Computed values

Task: estimate the PBEsol result for a neutral missing Rh atom (14-fold site) in AlGa2Rh4Y [R-3m] (32-atom cell).
Answer: density of states within about 0.4 eV of the Fermi energy 0.337 states/eV per atom